| Crystal | System | Method | Remark | Mean length of the bonds involved in the stretch [angstrom] |
|---|---|---|---|---|
| Si(110):Cl | band of the symmetric Si-Cl stretch of Cl bonded to Si (one mode per cell) at the reacting site after the step SiCl2(g) + Cl* → SiCl3* (at a surface Si atom), 1.3 nm² cell | rev-vdW-DF2 | the product may have lower forms | 2.053 |